DFT-LDA predicts that GaBNP (space group P3m1) has a volume per atom of 11.6 Å^3/atom. Stillinger-Weber (force field) gives CdHgSe<sub>2</sub> (space group P3m1) a volume per atom of 27.9 Å^3/atom.